Simulation summary

According to hybrid DFT (HSE06), the In–Ta complex (In(Hf)–Ta(Hf)) in monoclinic HfO₂ (charge -1, spin 1/2, about C1 symmetry, nucleus: Hf with 7 O at 2.05 to 2.25 Å, 3.43 Å from the atom with the most spin) has a net spin on the atom (in its Voronoi cell) of 0.007 electrons and a net d spin on the atom (in its PAW sphere) of 0.007 electrons.

At the hybrid DFT (HSE06) level, B on Si's site next to Te on Si's site in diamond cubic Si (Fd-3m) (charge 0, spin 1/2, about Cs symmetry, nucleus: Si with 3 Si at 2.34 Å and 1 Te at 2.64 Å, 4.21 Å from the atom with the most spin) (remark: the cell is far too small for this state; sensitive to the k-mesh) shows a net spin on the atom (in its Voronoi cell) of 0.068 electrons, a net s spin on the atom (in its PAW sphere) of 0.001 electrons, a net p spin on the atom (in its PAW sphere) of 0.021 electrons and a net d spin on the atom (in its PAW sphere) of 0.001 electrons.

According to r2SCAN on HSE06 geometries, Ti on Si's site next to interstitial O in 4H-SiC (P63mc) (4H polytype, charge -1, spin 1/2, on the quasi-cubic site of Si, about Cs symmetry, nucleus: Ti with 1 O at 1.95 Å and 4 C at 2.03 to 2.08 Å, part of the defect and with the most spin) (remark: this charge is never the stable one; sensitive to the k-mesh) has a net spin on the atom (in its Voronoi cell) of 0.405 electrons.

At the DD-PBE0 on HSE06 geometries level, the C–K complex (C(O)–Kᵢ) in alpha-quartz SiO₂ (P3₂21, no. 154) (charge +1, spin 1, about C1 symmetry, nucleus: Si with 4 O at 1.61 to 1.62 Å, 4.32 Å from the atom with the most spin) shows a net spin on the atom (in its Voronoi cell) of 0.002 electrons.

At the hybrid DFT (HSE06) level, the P–P complex (P(In)–P(In)) in zinc-blende InP (F4̄3m, no. 216) (charge -1, spin 1/2, about C1 symmetry, nucleus: P with 3 In at 2.54 to 2.56 Å and 1 P at 2.70 Å, 2.7 Å from the atom with the most spin) (remark: this charge is never the stable one) shows a net spin on the atom (in its Voronoi cell) of 0.188 electrons, a net s spin on the atom (in its PAW sphere) of 0.052 electrons, a net p spin on the atom (in its PAW sphere) of 0.065 electrons and a net d spin on the atom (in its PAW sphere) of 0.004 electrons.

According to DD-PBE0 on HSE06 geometries, P on Ge's site next to a vacancy of Ge in diamond-cubic Ge (Fd-3m) (at the measured lattice, charge -2, spin 1/2, about Cs symmetry, nucleus: Ge with 3 Ge at 2.48 to 2.53 Å, with the most spin, mean of 2 alike) (remark: probably depends on the cell's size; sensitive to the k-mesh) has a net spin on the atom (in its Voronoi cell) of 0.133 electrons.

At the DD-PBE0 on HSE06 geometries level, the S–vacancy complex (S(As)–V(Ga)) in cubic GaAs (charge -1, spin 1/2, about Cs symmetry, nucleus: Ga with 4 As at 2.44 to 2.47 Å, 2.44 Å from the atom with the most spin, mean of 2 alike) shows a net spin on the atom (in its Voronoi cell) of 0.008 electrons.

At the hybrid DFT (HSE06) level, the Ti–Zr complex (Ti(Al)–Zr(Al)) in wurtzite AlN (P6₃mc, no. 186) (charge -1, spin 1/2, about Cs symmetry, nucleus: Zr with 5 N at 2.09 to 2.59 Å, part of the defect and with the most spin) (remark: the ground state is unsure) shows a net spin on the atom (in its Voronoi cell) of 0.433 electrons, a net s spin on the atom (in its PAW sphere) of 0.027 electrons, a net d spin on the atom (in its PAW sphere) of 0.268 electrons and a net f spin on the atom (in its PAW sphere) of 0.001 electrons.